First-principles data

r2SCAN+rVV10 predicts that bis(diethylamino)silane adsorbed on a full inhibitor layer of aniline (bound by aniline → C6H6N* + ½ H2; 2.7 per nm²) on bare (110) face of tungsten (lateral cell area: 1.48 nm²) has a d_min(Si_molecule–H_inhibitor) of 2.86 Å, a Si height of the precursor above the pristine layer's top heavy atom of 0.3 Å and a Bader net charge of the adsorbate of 0.00 e.